DFT results

VFe2Pd6 (space group No. 69), (010) slab, 11.2 Å film | MS0 (remark: doubtful) | workfunction: 4.52 eV
RhNiP (space group No. 129), (100) slab, 6.9 Å film | r2SCAN | surface energy σ: 1.86 J/m2
Y5ScCu4 (space group P4/mmm), (110) surface, 9.7 Å film | r2SCAN | workfunction: 3.11 eV
SrLaCu2Sb2 (space group No. 164) | SG4 | computed band gap: 0.00 eV
InAl3P4 (space group No. 115), substitutional tin impurity at the indium site, 1 in 4 | optB88-vdW (remark: doubtful) | total spin moment ms of the cell: 0.479 μ_B | highest spin moment of any atom: 0.069 μ_B
RuNi2Cu2 (space group No. 166), (10-11) slab, 8.8 Å film | WC | computed band gap: 0.00 eV
Ca3Zn (space group Cmcm), neutral Zn interstitial, 24-atom cell, Ca-rich | PET-OMat-S (machine-learned potential) | defect formation enthalpy ΔHf: 0.50 eV
Zr6FeCo5 (space group No. 65), (010) slab, 6.7 Å film | HISS (remark: doubtful) | workfunction: 3.91 eV
Sr2Au7Zn (space group P-4m2), neutral Sr vacancy, 30-atom cell, from the pure elements | r2SCAN | defect formation enthalpy ΔHf: 3.60 eV
GeSi5 (space group Cc) | DD-r²SCANH | computed widest DOS gap near the Fermi level EF: 1.161 eV | computed electronic gap between occupied and empty levels: 1.161 eV
Zr6CO2 (space group P-31m) | vdW-DF3-opt1 | average volume per atom: 15.9 Å³/atom
BiF3 (space group No. 63), (110) slab, 13.7 Å film | PET-MAD-S 1.6 (machine-learned potential) | surface energy σ: 0.49 J/m2
BaCuMnSe3 (space group No. 63), (110) slab, 11.4 Å film | r²SCAN+rVV10 | total magnetic moment per atom: 0.67 μ_B/atom
Ba2MgAu3Zn4 (space group P-4m2), Cd substituting for Mg, 1 in 4 | PBEsol | mean density of states in a window of roughly ±0.4 eV centred on EF: 0.510 states/eV per atom
Cd5S2Se3 (space group No. 5), (100) slab, 18.9 Å film | r²SCAN+rVV10 | ionization energy: 6.00 eV
YRh4NiGa2 (space group P4/mmm), neutral Ga-on-Y antisite, 32-atom cell | r2SCAN | mean radial shift ⟨Δr⟩ of the defect's first neighbours (negative if inward): -0.086 Å | largest atomic shift in the host crystal: 0.153 Å
In6P5As (space group No. 5), (100) slab, 6.3 Å film | HSE06 | computed band gap: 1.15 eV
Ca3Mg3In2Ga (space group P-62m), (10-10) surface, 20.6 Å film | HSE12 (remark: doubtful: it includes the strain energy of another functional's geometry) | surface energy σ: 0.87 J/m2
Ba3CaRh2O9 (space group No. 164) | PBEsol | mean density of states in a window of roughly ±0.4 eV centred on EF: 0.484 states/eV per atom | spin polarisation of the electronic states near the Fermi level: -16.47 % | highest spin moment of any atom: 0.916 μ_B
Fr2KFeF6 (space group No. 225), substitutional rubidium impurity at the potassium site, 1 in 4 | HSE06 | computed widest DOS gap near the Fermi level EF: 5.091 eV | computed electronic gap between occupied and empty levels: 5.091 eV | total spin moment ms of the cell: 20 μ_B | highest spin moment of any atom: 4.347 μ_B
SrBiBS4 (space group No. 2), neutral strontium monovacancy, 28-atom cell, from the pure elements | HSE06 (remark: doubtful: it includes the strain energy of another functional's geometry) | defect formation enthalpy ΔHf: 6.13 eV
LaNbMnGe2 (space group I-4m2) | PBEsol | total magnetic moment per atom: 0.40 μ_B/atom
CsLiTiF6 (space group No. 149) | PET-MAD-S 1.6 (machine-learned potential) | elastic stiffness c44: 13.96 GPa | VRH Poisson's ratio: 0.310 | isotropic aggregate VP: 3.718 km/s | transverse wave speed cT in a polycrystalline solid: 1.949 km/s | ΘD (elastic): 251.8 K
Nb6IrSn (space group No. 200) | mBEEF | mean density of states in a window of roughly ±0.4 eV centred on EF: 1.019 states/eV per atom